DFT results

F bound to the N vacancy in tetragonal TiAlN₂ (#141) was studied in r2SCAN+rVV10 on rescaled r2SCAN geometries (remark: not checked against measurements), where its base-10 logarithm of the number of vacancies per host atom needed to bind half of the fluorine atoms at 100 °C equals -80.1, its base-10 logarithm of the number of vacancies per host atom needed to bind half of the fluorine atoms at 400 °C equals -44.5 and its base-10 logarithm of the number of vacancies per host atom needed to bind half of the fluorine atoms at 800 °C equals -28.0.
Within PBEsol on rescaled r2SCAN geometries, F bound to the Al vacancy in cubic OsAl (#221) (remark: not checked against measurements; the lone vacancy reconstructs, with one Os atom moved from its own site to a site of Al) is found to have a base-10 logarithm of the number of vacancies per host atom needed to bind half of the fluorine atoms at 100 °C of -46.0, a base-10 logarithm of the number of vacancies per host atom needed to bind half of the fluorine atoms at 400 °C of -25.7 and a base-10 logarithm of the number of vacancies per host atom needed to bind half of the fluorine atoms at 800 °C of -16.3.
F bound to the W vacancy in cubic tungsten mononitride (WN) (#221) was studied in PBEsol on rescaled r2SCAN geometries (remark: not checked against measurements; the lowest interstitial has a host atom off its site, which may take a high barrier to reach; in the undisturbed crystal it would dissolve less, bind to vacancies much more strongly and perhaps move faster), where its base-10 logarithm of the number of vacancies per host atom needed to bind half of the fluorine atoms at 100 °C equals -47.6, its base-10 logarithm of the number of vacancies per host atom needed to bind half of the fluorine atoms at 400 °C equals -26.7 and its base-10 logarithm of the number of vacancies per host atom needed to bind half of the fluorine atoms at 800 °C equals -17.0.
Within r2SCAN meta-GGA, F bound to the Sc vacancy in cubic ScAl (#221) (remark: not checked against measurements) is found to have a base-10 logarithm of the number of vacancies per host atom needed to bind half of the fluorine atoms at 100 °C of -5.4, a base-10 logarithm of the number of vacancies per host atom needed to bind half of the fluorine atoms at 400 °C of -3.3 and a base-10 logarithm of the number of vacancies per host atom needed to bind half of the fluorine atoms at 800 °C of -2.3.